First-principles data

PBEsol predicts that HfSiC2 (#160) has a lowest q = 0 optical phonon frequency ν_opt (minus sign if imaginary) of 125.3 1/cm. r2SCAN predicts that ScCu2GaO4 (#164) has a lowest q = 0 optical phonon frequency ν_opt (minus sign if imaginary) of 52.58 1/cm. PBE+D3(BJ) gives InS (#187) ((0001) in-plane biaxial strain of +3%) a lowest q = 0 optical phonon frequency ν_opt (minus sign if imaginary) of 25.74 1/cm. PBEsol gives wurtzite CdSe (under uniaxial strain of +3% in the [0001] direction) a lowest q = 0 optical phonon frequency ν_opt (minus sign if imaginary) of 35.45 1/cm. r2SCAN gives HfSiSe (#129) ((001) in-plane biaxial strain of +2%) a lowest q = 0 optical phonon frequency ν_opt (minus sign if imaginary) of 88.46 1/cm. PBEsol gives SiSe2 (#180) a lowest q = 0 optical phonon frequency ν_opt (minus sign if imaginary) of -28.59 1/cm. PBEsol gives wurtzite ZnSe a lowest q = 0 optical phonon frequency ν_opt (minus sign if imaginary) of 53.29 1/cm. PBE+D3(BJ) predicts that HfSnS2Se2 (#156) (4 GPa) has a lowest q = 0 optical phonon frequency ν_opt (minus sign if imaginary) of 32.68 1/cm. PET-OMat-S (machine-learned potential) predicts that CdSiN2 (R3m) (on the lattice of ZnSiN2) has a lowest q = 0 optical phonon frequency ν_opt (minus sign if imaginary) of 44.68 1/cm. PBEsol predicts that InAlAs2 (P-3m1) (on the lattice of GaAlAs2) has a lowest q = 0 optical phonon frequency ν_opt (minus sign if imaginary) of 113.9 1/cm. PET-OMat-S (machine-learned potential) predicts that RuNiAl2 (P4/mmm) (+3% biaxial strain in the (001) plane, other dimensions held) has a lowest q = 0 optical phonon frequency ν_opt (minus sign if imaginary) of 137.5 1/cm. MACE-MPA-0 (machine-learned potential) predicts that Mo7Ir3 (#156) has a lowest q = 0 optical phonon frequency ν_opt (minus sign if imaginary) of -63.44 1/cm. SevenNet-0 (machine-learned potential) gives Mg2CdCaTe4 (#8) a lowest q = 0 optical phonon frequency ν_opt (minus sign if imaginary) of 28.92 1/cm. PBEsol predicts that TiCoBi (#216) (cell parameters taken from ZrCoBi) has a lowest q = 0 optical phonon frequency ν_opt (minus sign if imaginary) of 175.9 1/cm. r2SCAN gives rocksalt NbC ((001) in-plane biaxial strain of +2.4%) a lowest q = 0 optical phonon frequency ν_opt (minus sign if imaginary) of 431.5 1/cm. MACE-MPA-0 (machine-learned potential) predicts that MgCd2MnS4 (#6) has a lowest q = 0 optical phonon frequency ν_opt (minus sign if imaginary) of 39.36 1/cm.